DFT results

Calculations on Si substituting for Co at the coincidence interface of Si-terminated CoSi2(111) with Ta-terminated WC-type TaN(0001) (7:12 surface-cell coincidence at 10.9° rotation, TaN strained by -2.2% and -2.2%, one antisite atom per 0.86 nm²) with RPBE (remark: the same calculation in r2SCAN missed its lab check; an idealized interface, with no sites tried inside the TaN; the conductor would break within itself first) yield an antisite-induced change in W$_{sep}$ per atom, Rice–Wang thermodynamic model, antisite on the CoSi$_2$ fracture surface (negative if embrittling) of -0.78 eV.

Calculations on Sc substituting for Al at the coincidence interface of Al3Sc(111) with N-terminated WC-type TaN(0001) (one antisite atom per 0.87 nm², matched at 1:4 surface cells, rotated by 0°, TaN strained by -1.6% and -1.6%) with r2SCAN meta-GGA (remark: this method missed its lab check; an idealized interface, with no sites tried inside the TaN; the conductor would break within itself first; the fracture surfaces are metastable) yield an antisite-induced change in W$_{sep}$ per atom, Rice–Wang thermodynamic model, antisite on the Al$_3$Sc fracture surface (negative if embrittling) of 1.05 eV and a work-of-separation change per unit area with the antisite atom on the Al$_3$Sc fracture surface of 0.19 J/m².

With r2SCAN meta-GGA, we obtain for Mo substituting for Si at the coincidence interface of tetragonal MoSi2(110) with bcc Ta(110) (interfacial area of 1.06 nm² per antisite, 3:7 surface-cell matching, rotated 24.7°, strains of 1.4% and -3.1% applied to Ta) (remark: this method missed its lab check; an idealized interface, with no sites tried inside the Ta; the conductor would break within itself first) a Rice-Wang change in the work of separation per antisite atom, antisite on the Ta fracture surface (negative if embrittling) of 0.74 eV and a change in the work of separation per area (antisite atom on the Ta fracture surface) of 0.11 J/m².

Calculations on Mo substituting for Si at the coincidence interface of tetragonal MoSi2(110) with N-terminated TiN(111) (one antisite atom per 0.71 nm², matched at 4:9 surface cells, rotated by 0.1°, TiN strained by 0.9% and 0.6%) with r2SCAN meta-GGA (remark: this method missed its lab check; an idealized interface, with no sites tried inside the TiN; the fracture surfaces are metastable) yield an antisite-induced change in W$_{sep}$ per atom, Rice–Wang thermodynamic model, antisite on the MoSi$_2$ fracture surface (negative if embrittling) of -0.22 eV and a work-of-separation change per unit area with the antisite atom on the MoSi$_2$ fracture surface of -0.05 J/m².

With r2SCAN meta-GGA, we obtain for Si substituting for Co at the coincidence interface of B20 CoSi(001) with TiN(001) (4:9 surface-cell coincidence at 0° rotation, TiN strained by -2.4% and -2.4%, one antisite atom per 0.77 nm²) (remark: this method missed its lab check; an idealized interface, with no sites tried inside the TiN; the host has moments that may be an artifact; the interface was relaxed in a higher electronic state) an antisite-induced change in W$_{sep}$ per atom, Rice–Wang thermodynamic model, antisite on the TiN fracture surface (negative if embrittling) of 0.58 eV and a work-of-separation change per unit area with the antisite atom on the TiN fracture surface of 0.12 J/m².

Calculations on the Mo_Si substitutional defect at the (114) symmetric [1$\bar{1}$0]-tilt grain boundary in C11b MoSi$_2$ (areal concentration: one antisite defect in every 0.81 nm²) with DFT (PBEsol) (remark: not checked against measurements; the fracture surfaces are metastable) yield a Rice-Wang embrittlement energy per antisite atom, negative if embrittling, antisite atom at the most stable site of either fracture surface of 0.70 eV.

With RPBE, we obtain for Co substituting for Si at the coincidence interface of Si-terminated CoSi2(111) with N-terminated wurtzite AlN(000-1) (9:13 surface-cell coincidence at 13.9° rotation, AlN strained by 0.7% and 0.7%, one antisite atom per 1.10 nm²) (remark: the same calculation in r2SCAN missed its lab check; an idealized interface, with no sites tried inside the AlN; the conductor would break within itself first) an antisite-induced change in W$_{sep}$ per atom, Rice–Wang thermodynamic model, antisite on the CoSi$_2$ fracture surface (negative if embrittling) of -0.30 eV.

Calculations on Co substituting for Si at the coincidence interface of Si-terminated CoSi2(111) with bcc Ta(110) (interfacial area of 1.22 nm² per antisite, 5:8 surface-cell matching, rotated 24.7°, strains of 0.5% and -1.5% applied to Ta) with RPBE (remark: the same calculation in r2SCAN missed its lab check; an idealized interface, with no sites tried inside the Ta; the conductor would break within itself first) yield an antisite-induced change in W$_{sep}$ per atom, Rice–Wang thermodynamic model, antisite on the CoSi$_2$ fracture surface (negative if embrittling) of -0.12 eV.

With RPBE, we obtain for Ru substituting for Al at the Σ5 (210)[001] symmetric tilt grain boundary in CsCl-type RuAl (one antisite atom per 1.19 nm²) (remark: not checked against measurements) a Rice-Wang embrittlement energy per antisite atom, negative if embrittling, antisite atom at the most stable site of either fracture surface of 0.65 eV.

With RPBE, we obtain for Ni substituting for Al at the Σ5 (310)[001] symmetric tilt grain boundary in CsCl-type NiAl (one antisite atom per 0.78 nm²) (remark: not checked against measurements) a Rice-Wang change in cleavage energy per antisite atom, negative when the antisite atom embrittles, with the atom kept in the surface site it has on cleavage of 0.69 eV.

With DFT (PBEsol), we obtain for substitutional Si on Ni sites at the (110) twin boundary of MnP-type NiSi (areal concentration: one antisite defect in every 0.68 nm²) (remark: not checked against measurements; the fracture surfaces are metastable) a Rice-Wang embrittlement energy per antisite atom, negative if embrittling, antisite atom at the most stable site of either fracture surface of -1.83 eV.